Calculated properties

tetragonal Ni₄LiO₅ (No. 87) by DFT-r2SCAN → maximum local magnetic moment 1.51 Bohr magnetons, saturation magnetisation μ_0M_s 0.00 T, absolute spin polarisation at the Fermi level 0.0 %, energy of the lowest non-ferromagnetic order relative to the ferromagnetic state -41 meV per magnetic atom
K2CuMnF6 (Cmmm) by r2SCAN+U → maximum local magnetic moment 4.11 Bohr magnetons, saturation magnetisation μ_0M_s 0.34 T, energy of the lowest non-ferromagnetic order relative to the ferromagnetic state -33 meV per magnetic atom
monoclinic VMg₂O₃ (No. 12) by DFT-r2SCAN → maximum local magnetic moment 2.14 Bohr magnetons, saturation magnetisation μ_0M_s 0.00 T, energy of the lowest non-ferromagnetic order relative to the ferromagnetic state -206.6 meV per magnetic atom
CoSeS (Pmn21) by DFT-r2SCAN → maximum local magnetic moment 1.09 Bohr magnetons, saturation magnetisation μ_0M_s 0.24 T, absolute spin polarisation at the Fermi level 100 %, energy of the lowest non-ferromagnetic order relative to the ferromagnetic state 53 meV per magnetic atom